Calculated properties

When rhombohedral Cr2S3 is calculated with r2SCAN, the mean on-site interatomic force constant (IFC) for Cr is 178 N/m and the mean on-site interatomic force constant (IFC) for S is 155 N/m.
We ran r2SCAN on BaGa2O4 (Cc) and found that its mean on-site interatomic force constant (IFC) for Ba is 108 N/m, its mean on-site interatomic force constant (IFC) for Ga is 363 N/m and its mean on-site interatomic force constant (IFC) for O is 217 N/m.
When SiO2 (P21/c, monoclinic) is calculated with r2SCAN, the mean on-site interatomic force constant (IFC) for Si is 796 N/m and the mean on-site interatomic force constant (IFC) for O is 421 N/m.
When K2Mn3V2O8(CO3) (P63/m) is calculated with r2SCAN+U, the mean on-site interatomic force constant (IFC) for K is 43 N/m, the mean on-site interatomic force constant (IFC) for Mn is 140 N/m, the mean on-site interatomic force constant (IFC) for V is 768 N/m, the mean on-site interatomic force constant (IFC) for C is 888 N/m and the mean on-site interatomic force constant (IFC) for O is 264 N/m.
We ran r2SCAN on L12 Ir3Sc and found that its mean on-site interatomic force constant (IFC) for Sc is 157 N/m and its mean on-site interatomic force constant (IFC) for Ir is 179 N/m.
When Sr2BaSi3O9 (P-1, triclinic) is calculated with r2SCAN, the mean on-site interatomic force constant (IFC) for Ba is 90 N/m, the mean on-site interatomic force constant (IFC) for Sr is 126 N/m, the mean on-site interatomic force constant (IFC) for Si is 736 N/m and the mean on-site interatomic force constant (IFC) for O is 297 N/m.
We ran r2SCAN on LiNbO3-type ZnGeO3 (R3c) and found that its mean on-site interatomic force constant (IFC) for Zn is 175 N/m, its mean on-site interatomic force constant (IFC) for Ge is 381 N/m and its mean on-site interatomic force constant (IFC) for O is 243 N/m.
We ran r2SCAN on sanbornite (BaSi2O5) and found that its mean on-site interatomic force constant (IFC) for Ba is 84 N/m, its mean on-site interatomic force constant (IFC) for Si is 759 N/m and its mean on-site interatomic force constant (IFC) for O is 340 N/m.
We ran r2SCAN+rVV10 on MnTeSe4 (C2/m, monoclinic) and found that its mean on-site interatomic force constant (IFC) for Mn is 140 N/m, its mean on-site interatomic force constant (IFC) for Te is 126 N/m and its mean on-site interatomic force constant (IFC) for Se is 82 N/m.
When Sc2TeSe2 (Immm, orthorhombic) is calculated with r2SCAN+rVV10, the mean on-site interatomic force constant (IFC) for Sc is 109 N/m, the mean on-site interatomic force constant (IFC) for Te is 88 N/m and the mean on-site interatomic force constant (IFC) for Se is 109 N/m.
We ran r2SCAN+rVV10 on SnInAgSe4 (Imma, orthorhombic) and found that its mean on-site interatomic force constant (IFC) for Ag is 56 N/m, its mean on-site interatomic force constant (IFC) for In is 105 N/m, its mean on-site interatomic force constant (IFC) for Sn is 130 N/m and its mean on-site interatomic force constant (IFC) for Se is 112 N/m.
When perovskite VScO3 is calculated with r2SCAN+U, the mean on-site interatomic force constant (IFC) for Sc is 214 N/m, the mean on-site interatomic force constant (IFC) for V is 332 N/m and the mean on-site interatomic force constant (IFC) for O is 202 N/m.
When PdMgF6 (P-31c, trigonal) is calculated with r2SCAN, the mean on-site interatomic force constant (IFC) for Mg is 161 N/m, the mean on-site interatomic force constant (IFC) for Pd is 786 N/m and the mean on-site interatomic force constant (IFC) for F is 161 N/m.
When rock-salt LaSb (Fm-3m) is calculated with r2SCAN+rVV10, the mean on-site interatomic force constant (IFC) for La is 95 N/m and the mean on-site interatomic force constant (IFC) for Sb is 86 N/m.
When V2YGdO8 (I-4m2, tetragonal) is calculated with r2SCAN, the mean on-site interatomic force constant (IFC) for Gd is 215 N/m, the mean on-site interatomic force constant (IFC) for Y is 197 N/m, the mean on-site interatomic force constant (IFC) for V is 816 N/m and the mean on-site interatomic force constant (IFC) for O is 242 N/m.
We ran r2SCAN on GdRu2B2 (Fddd) and found that its mean on-site interatomic force constant (IFC) for Gd is 93 N/m, its mean on-site interatomic force constant (IFC) for Ru is 292 N/m and its mean on-site interatomic force constant (IFC) for B is 190 N/m.
We ran r2SCAN+U on FeAlO5P (P21/c, monoclinic) and found that its mean on-site interatomic force constant (IFC) for Fe is 166 N/m, its mean on-site interatomic force constant (IFC) for Al is 465 N/m, its mean on-site interatomic force constant (IFC) for P is 1036 N/m and its mean on-site interatomic force constant (IFC) for O is 357 N/m.
We ran r2SCAN+rVV10 on In2Ca3As4 (Pnnm, orthorhombic) and found that its mean on-site interatomic force constant (IFC) for Ca is 70 N/m, its mean on-site interatomic force constant (IFC) for In is 120 N/m and its mean on-site interatomic force constant (IFC) for As is 109 N/m.
We ran r2SCAN on AgAsF6 (R-3, rhombohedral) and found that its mean on-site interatomic force constant (IFC) for Ag is 46 N/m, its mean on-site interatomic force constant (IFC) for As is 814 N/m and its mean on-site interatomic force constant (IFC) for F is 181 N/m.
When chalcopyrite AlAgS2 is calculated with r2SCAN, the mean on-site interatomic force constant (IFC) for Ag is 45 N/m, the mean on-site interatomic force constant (IFC) for Al is 203 N/m and the mean on-site interatomic force constant (IFC) for S is 156 N/m.
We ran r2SCAN on KSH (P21/m, monoclinic) and found that its mean on-site interatomic force constant (IFC) for K is 30 N/m, its mean on-site interatomic force constant (IFC) for H is 140 N/m and its mean on-site interatomic force constant (IFC) for S is 163 N/m.
When CuAl2-type Sn2Fe is calculated with r2SCAN, the mean on-site interatomic force constant (IFC) for Fe is 102 N/m and the mean on-site interatomic force constant (IFC) for Sn is 97 N/m.
We ran r2SCAN on CrB-type VB and found that its mean on-site interatomic force constant (IFC) for V is 326 N/m and its mean on-site interatomic force constant (IFC) for B is 266 N/m.
We ran r2SCAN on KHoC2O6 (C2/c, monoclinic) and found that its mean on-site interatomic force constant (IFC) for K is 42 N/m, its mean on-site interatomic force constant (IFC) for Ho is 238 N/m, its mean on-site interatomic force constant (IFC) for C is 907 N/m and its mean on-site interatomic force constant (IFC) for O is 397 N/m.
When orthorhombic perovskite CoTbO3 is calculated with r2SCAN+U, the mean on-site interatomic force constant (IFC) for Tb is 245 N/m, the mean on-site interatomic force constant (IFC) for Co is 427 N/m and the mean on-site interatomic force constant (IFC) for O is 225 N/m.
We ran r2SCAN+U on Pt2PdCoO6 (Cmmm, orthorhombic) and found that its mean on-site interatomic force constant (IFC) for Co is 114 N/m, its mean on-site interatomic force constant (IFC) for Pd is 414 N/m, its mean on-site interatomic force constant (IFC) for Pt is 661 N/m and its mean on-site interatomic force constant (IFC) for O is 285 N/m.
When NaKTe (Pnma, orthorhombic) is calculated with r2SCAN+rVV10, the mean on-site interatomic force constant (IFC) for K is 26 N/m, the mean on-site interatomic force constant (IFC) for Na is 33 N/m and the mean on-site interatomic force constant (IFC) for Te is 50 N/m.
We ran r2SCAN on Ca4SbPO (I4mm, tetragonal) and found that its mean on-site interatomic force constant (IFC) for Ca is 90 N/m, its mean on-site interatomic force constant (IFC) for Sb is 84 N/m, its mean on-site interatomic force constant (IFC) for P is 75 N/m and its mean on-site interatomic force constant (IFC) for O is 132 N/m.
We ran r2SCAN+rVV10 on ordered Mg0.5Cd0.5Se (Cm, monoclinic) and found that its mean on-site interatomic force constant (IFC) for Mg is 99 N/m, its mean on-site interatomic force constant (IFC) for Cd is 91 N/m and its mean on-site interatomic force constant (IFC) for Se is 116 N/m.
When Laves phase Bi2Rb is calculated with r2SCAN+rVV10, the mean on-site interatomic force constant (IFC) for Rb is 26 N/m and the mean on-site interatomic force constant (IFC) for Bi is 42 N/m.
When K3OCl (Pnma, orthorhombic) is calculated with r2SCAN+rVV10, the mean on-site interatomic force constant (IFC) for K is 39 N/m, the mean on-site interatomic force constant (IFC) for O is 71 N/m and the mean on-site interatomic force constant (IFC) for Cl is 26 N/m.
When Ru3W (Pmmn, orthorhombic) is calculated with r2SCAN, the mean on-site interatomic force constant (IFC) for W is 188 N/m and the mean on-site interatomic force constant (IFC) for Ru is 217 N/m.